Computed values

RuCoNiGe6 [Imm2], (110) surface, 9.8 Å film
functional: GGA-PBEsol
average nearest-neighbor distance: 2.424 Å
film thickness measured between the outermost atomic centers: 8.062 Å
shortest interatomic contact: 2.382 Å

ordered In$_{0.5}$Ga$_{0.5}$As$_{0.5}$Sb$_{0.5}$ [R3m, rhombohedral], (11$\bar{2}$0) surface plane, d$_{slab}$ = 6.6 Å
functional: GGA-PBEsol
ionisation energy: 4.75 eV

TiTaSi$_4$ [C2, monoclinic]
functional: GGA-PBEsol
unit cell dimension a: 3.529 Å
unit-cell parameter b: 13.59 Å
c-axis length: 3.571 Å

HfNbO₄ [P2₁/c, monoclinic]
functional: GGA-PBE
unit cell dimension a: 5.772 Å
unit-cell parameter b: 4.854 Å
c-axis length: 5.828 Å
ρ: 7.471 g/cc
average nearest-neighbor distance: 2.059 Å
β (conventional cell): 114.1 degrees